Simulation summary

When Cs4HfGeCl12 in R-3m is calculated with rSCAN (remark: doubtful: it includes the strain energy of another functional's geometry), the formation energy is -1.98 eV per atom.

When Hf1 O7 Ti1 Y2 in Cm, no. 8 is calculated with HSEsol, the calculated band gap is 5.89 eV.

We ran PBE+D3(BJ) on Al3 In1 N4 in Cm, no. 8 (-1% uniaxial strain parallel to [001]) and found that its volume is 11.6 Å³ per atom.

When Co6 Ge6 Mg1 in P6/mmm, no. 191 (+1.2% uniaxial strain parallel to [11-20]) is calculated with PBEsol, the density of states within about 0.4 eV of the Fermi level is 0.627 states/eV per atom, the energy relative to the unstrained cell is 1.360 meV/atom and the uniaxial stress, positive in tension is 3.098 GPa.

We ran PET-OMat-S (machine-learned potential) on RuCoPdNi in Pmmm (-1.5% biaxial strain in the (001) plane) and found that its volume is 12.6 Å³ per atom.

When Cd2 Pt1 in Fm-3m, no. 225 (keeping the PtGa2 lattice) is calculated with PBEsol, the density of states within about 0.2 eV of the Fermi level is 0.330 states/eV per atom, the mean Fermi velocity is 10.42 10⁵ m/s, the elastic constant C11 is 272.5 GPa, the elastic constant C12 is 243.8 GPa and the elastic constant C44 is -1.97 GPa.

We ran PET-OMat-S (machine-learned potential) on Co2 Ge2 Pd4 Si1 in Pm, no. 6 and found that its formation energy is -0.39 eV per atom.

We ran PBEsol on Mg4 N4 V1 in P-43m, no. 215 ((110) biaxial strain, ε = -1.2%) and found that its net magnetic moment is 0.11 μB per atom.

We ran PBE on Li2 O6 Ta1 V1 in R3, no. 146 (+1% uniaxial strain parallel to [0001]) and found that its lattice constant a is 5.093 Å, its lattice constant c is 13.84 Å, its density is 5.475 g/cm³, its mean distance to the nearest neighbour is 1.864 Å, its shortest distance from Ta to its first shell of neighbours is 1.878 Å and its longest distance from Ta to its first shell of neighbours is 1.878 Å.

When As5 Ga2 In3 in R3m, no. 160 ((11-20) biaxial strain, ε = +1.6%) is calculated with r2SCAN, the lattice constant c is 52.35 Å, the density is 5.321 g/cm³, the mean distance to the nearest neighbour is 2.545 Å, the shortest distance from In to its first shell of neighbours is 2.615 Å, the longest distance from In to its first shell of neighbours is 2.676 Å and the strain normal to the (11-20) plane is -0.951 %.

We ran PBEsol on Ba2 In1 Nb1 O6 in P4/mmm, no. 123 ((001) biaxial strain, ε = +1%) (remark: without LO-TO splitting) and found that its highest zone-center phonon frequency is 748 cm⁻¹.

We ran EAM (force field) on L12-ordered Fe3Pd and found that its bulk modulus is 141 GPa.